Computed values

crystal; case; theory; remark; energy change from the bare film (per H2O taken up, negative if favorable) [eV]
slab model of the orthorhombic Pbcn HfO2 (111) surface (free-standing, 5 cation layers); indexed in a 4.9 × 5.7 × 5.2 Å basis, double-sided H2O adsorption, 2 per side per 48 Å² cell; LDA on r2SCAN+rVV10 geometries; "the same calculation in r2SCAN+rVV10 missed its lab check; the bare film is only metastable; it may have no barrier to the lower form; only metastable"; -2.242